Calculated properties

## RhPdAuIn2 (space group Pmc21), (001) surface plane
r2SCAN meta-GGA results
remark: on the RhIn side of (001), nearest to Rh
barrier to splitting gaseous H2 in r2SCAN: 0.12 eV